Simulation summary

- Sc₃GeN₃ [P2₁/m]: r²SCAN elastic shear modulus 65 GPa, tensile modulus 165 GPa
- lithium magnesium hafnium boride LiMgHf₂B₆ [P3̄m1]: r²SCAN density 6.90 g/cc, formation energy ΔEcp relative to the most competing phases 17 meV per atom, cohesive energy 6.02 eV/atom, density of states at the Fermi level 0.06 per eV per atom